First-principles data

With HSE06, we obtain for Na₃OsO₄(OH)₂ in P2₁/m a sizes of the largest moments within atomic spheres (Os) of 0.38 μB and a sizes of the largest moments within atomic spheres (O) of 0.13 μB.